Compound; Symmetry; Theory; Remark; Formation energy [eV/atom]; expt.
Cs2TaBr2Cl2I2; Fmmm; DFT-r2SCAN; -; -1.62; -
Rb2GeClI3; Immm; PET-MAD-S 1.6 (machine-learned potential); -; -1.37; -
Rb2MnHgCl6; Fm-3m; DFT-HSE06; not the ground state; -1.54; -
LaSnSe; I4/mmm; DFT-PBEsol; -; -1.38; -
BiSbSeTe2; Cm; SG4; doubtful: it includes the strain energy of another functional's geometry; -0.23; -
Cd5SSe2Te2; Cm; DFT-HSE06; -; -0.69; -
KAlTi2O6; C2/c; DFT-HSE06; -; -3.04; -
FeNb2Te3S3; Cm; r2SCAN+rVV10; doubtful: it includes the strain energy of another functional's geometry; -0.67; -
Pt2NiAg; R-3m; r2SCAN+rVV10; doubtful: it includes the strain energy of another functional's geometry; -0.08; -
IrCu; C2/m; DFT-HSE06; doubtful: it includes the strain energy of another functional's geometry; 0.20; -
RbCdInI5Br; P1; DFT-r2SCAN; -; -1.10; -
Ta2Al; I4/mcm; r2SCAN-L; doubtful: it includes the strain energy of another functional's geometry; -0.21; Ta2Al (P42/mnm): formation enthalpy = -34.2 kJ/mol (298 K, Knudsen effusion mass spectrometry)